Simulation summary

O interstitial at the Σ3 (111)[1-10] symmetric tilt grain boundary in CsCl-type RhAl, area per solute atom of 0.61 nm² | RPBE (remark: not checked against measurements) | lowest segregation energy relative to an interstitial site in bulk RhAl (negative = favored) -1.14 eV